Simulation summary

LDA gives GaAl4As2N3 (space group C2) a calculated band gap E_g of 0.9 eV.
rVV10 gives Mg2Al2S3Te2 (space group P-3m1) (at 1.5 GPa) a lowest zone-centre optic mode frequency (negative when imaginary) of 34.86 cm⁻¹.
HSE12s gives monoclinic C2Si3 (space group No. 8) a V/N of 12 Å3/atom.
optB88-vdW gives SnSi2CGe2 (space group Imm2) a calculated band gap E_g of 0.0 eV.
vdW-DF2 gives orthorhombic Na3Cs3H4F2 (space group No. 38) a V/N of 24 Å3/atom.
SevenNet-0 (machine-learned potential) predicts that In3AsO4 (space group P63) has a ΔE_f of -1.1 eV atom⁻¹.
PET-OMat-S (machine-learned potential) gives rhombohedral Al2In3P3As2 (space group No. 160) a Voigt–Reuss–Hill shear modulus of 33.67 GPa, an isotropic Young's modulus in the Voigt–Reuss–Hill (VRH) scheme of 85.35 GPa, a single-crystal elastic constant C11 of 111.1 GPa, a single-crystal elastic constant C12 of 39.03 GPa, a single-crystal elastic constant C13 of 31.71 GPa and a single-crystal elastic constant C33 of 123.5 GPa.
MACE-MPA-0 (machine-learned potential) predicts that Ga2NAs (space group Pmc21) has a V/N of 17 Å3/atom.
r2SCAN gives trigonal Zn2CaO3 (space group No. 157) an electron effective mass of 0.27 m0.
WC gives trigonal PbGe8Si3 (space group No. 156) (strained +2.25% in shear between [1-100] and [11-20]) a ΔE vs. the undeformed cell of 0.796 meV/atom and a shearing stress of 0.710 GPa.
rVV10 gives monoclinic SnZrHf2Se8 (space group No. 12) (remark: without LO-TO splitting) a maximum zone-center phonon frequency (no LO-TO splitting) of 219 cm⁻¹.
PBEsol gives tetragonal Al2AgSc3 (space group No. 123) a V/N of 19 Å3/atom.